DFT results

Ge vacancy near the SiO2/Si0.5Ge0.5(001) interface (Si0.5Ge0.5 strained to Si), 4.9 Å into Si0.5Ge0.5 from interface no. 1, site having 2 Ge and 2 Si atoms as bonding partners / r²SCAN (remark: one site in one model; one charge is only metastable; the same calculation in HSE06 missed its lab check) / transition level above valence band of Si0.5Ge0.5 (+1/0) -0.51 eV / transition level above valence band of Si0.5Ge0.5 (0/-1) -0.13 eV